Crystal	System	Method	Remark	Lower end of the Al–Al bond-length range [Å]	Al-Al bond length (max) [Å]	d(Al–N_ads) [Å]
uncovered (111) face of aluminum	surface Al atom (bonded to 8 Al, and to N of the adsorbate; 0.1 Å above the adsorbate-free surface's top heavy atom; one of 2 alike) beside intact adsorbed N2O, at a coverage of 0.91/nm²	r2SCAN+rVV10	at best metastable, as a reacted form is lower	2.72	2.97	1.95